Computed values

According to PBEsol, the (0001) surface of CuSe2 (P63/mmc) (9.7 Å film) has a surface energy of 0.6 J/m2.
At the r2SCAN+D3(BJ) level, a sheet of Sb4SSeTe4 (Cm) (1 layer) shows an electron effective mass of 0.13 m_e.
According to PBEsol, a vanadium-on-Mo substitution in intermetallic MoCo₂Ni (I-4m2, #119) (substitution level 1/9) has a substitution energy of -0.6 eV.
At the r2SCAN+rVV10 level, the magnesium yttrium cobalt oxide MgY₂CoO₆ (R-3, #148) shows a magnetic moment of 0.1 μB/atom.
According to HSE12s, the (11-20) face of vanadium molybdenum nitride VMoN₂ (P-6m2, #187) (5.6-Å-thick slab) has a computed band gap of 0.0 eV.
At the HSE06 level, a Pb-on-Ga substitution (Pb_{Ga}) in niobium gallium carbide Nb₂GaC (R-3m, #166) (substitution level 1/7) shows a density of states within about 0.4 eV of the Fermi level of 0.392 states/eV per atom.
At the r2SCAN+D4+SOC level, the (11-20) face of intermetallic LaAu₂In (P6₃/mmc, #194) (12.0-Å-thick slab) shows a work function of 3.7 eV.
At the PBEsol level, O substituting for C in Ti2C (I41/amd) (1 in 8) shows a density of states within about 0.4 eV of the Fermi level of 0.613 states/eV per atom.
At the HSE06 level, the neutral Sc vacancy (V_{Sc}) (next to 2 P, 1 S and 3 Se) in Sc₄PSe₂S (P2/m, #10) (supercell size: 32 atoms, reference: pure elements) (remark: doubtful: it includes the strain energy of another functional's geometry) shows a formation energy of 1.8 eV.
At the PBEsol level, a neutral B antisite on the Ga site (B_{Ga}) in yttrium ruthenium gallium boride YRu₂Ga₂B (P4/mmm, #123) (24 atoms per supercell) shows a density of states within about 0.4 eV of the Fermi level of 0.352 states/eV per atom.
At the r²SCAN level, a Sb-on-Pb substitution (Sb_{Pb}) (next to 1 S and 5 Se) in Pb₂SeS (P4/nmm, #129) (substitution level 1/16) (remark: doubtful) shows a substitution energy of 1.4 eV.
According to rev-vdW-DF2, TaIr2RuSi2 (I4mm) has a volume of 14 Å³/atom.
According to r²SCAN, a neutral Cd vacancy (site 3 of 3) in Cd3ZnS4 (Cc) (32-atom cell) has a mean outward shift of the defect site's first shell of neighbours of 0.038 Å and a largest shift of a host atom of 0.279 Å.
According to r2SCAN+D3(BJ), the (10-10) face of intermetallic Au₂Zn₃ (P-3m1, #164) (11.1-Å-thick slab) has a work function of 4.5 eV.
At the HSE06 level, a neutral Al antisite on the Ir site (Al_{Ir}) in intermetallic MgIrRhAl (F-43m, #216) (32 atoms per supercell) shows a density of states within about 0.4 eV of the Fermi level of 0.171 states/eV per atom.
At the PBEsol level, a vanadium-on-Os substitution in lithium niobium osmium oxide Li₂NbOsO₆ (R-3, #148) (substitution level 1/4) (remark: not the ground state; doubtful) shows a substitution energy of -4.8 eV.
At the PBEsol level, a thin (10-11)-oriented layer of intermetallic SrZn₂ (roughly 14 Å in thickness, outermost Sr sites occupied by Ca) shows a work function of 3.0 eV.
At the HISS level, the (110) face of lanthanum indium germanide La₃InGe (Fmmm, #69) (8.7-Å-thick slab) shows a density of states within about 0.2 eV of the Fermi level of 0.757 states/eV per atom.
According to LDA+SOC, the titanium germanide Ti₅Ge (Cmmm, #65) has a density of states within about 0.2 eV of the Fermi level of 1.149 states/eV per atom.
According to r²SCAN, the (110) face of intermetallic FeCo₂Pt₅Ni₂ (P2/m, #10) (6.9-Å-thick slab) has a density of states within about 0.2 eV of the Fermi level of 0.761 states/eV per atom, a spin polarisation near the Fermi level of -58.05 % and a largest spin moment on one atom of 3.479 μB.
According to LDA, the magnesium platinum arsenide Mg₂Pt₅As₂ (P4/mmm, #123) has a volume of 16 Å³/atom.
According to PET-OMat-S (machine-learned potential), intermetallic Ni₇In₃ (C2/m, #12) has a volume of 14 Å³/atom.
According to r²SCAN, a Mo-on-Co substitution (Mo_{Co}) in cobalt aluminum silicide Co₂AlSi₂ (P-3m1, #164) (substitution level 1/12) has a density of states within about 0.4 eV of the Fermi level of 0.381 states/eV per atom.
According to mBEEF, the (11-20) face of Ga₂Al₂NP₃ (R3m, #160) (3.7-Å-thick slab) has a computed band gap of 2.7 eV.